CuRh2Pt in I-4m2
functional: SevenNet-l3i5 (machine-learned potential)
bulk modulus: 206 GPa

ordered PdIn₀.₅Al₀.₅ in P4/mmm, no. 123
functional: MACE-MPA-0 (machine-learned potential)
bulk modulus: 120 GPa